DFT results

| Crystal | Symmetry | Case | Functional | E$_{vac}$ − E$_{VBM}$ [eV] |
|---|---|---|---|---|
| 3C-SiC | F-43m | (110) surface, 13.9 Å film, hydrogen-capped | HSE06@PBE | 5.7 |
| LiYS$_2$ | R$\bar{3}$m | (11$\bar{2}$0) face, 7.7 Å film | HSE06@PBE | 5.7 |
| Ta2O5 | Cmmm | (010) surface, 13.0 Å film | PBE | 5.3 |
| GaAs | - | (10$\bar{1}$0)-oriented film, about 10 Å thick | LDA | 5.1 |